Calculated properties

formula, space group, system, method, remark, "min(CBO, VBO) vs. Si (HSE06) [eV]"
CdZr(AsO4)2, C2/m, "(10-1) surface, against: Si", "band alignment (HSE06, as a correction to r²SCAN+rVV10)", about 1.0 eV more on a face of like energy, 0.60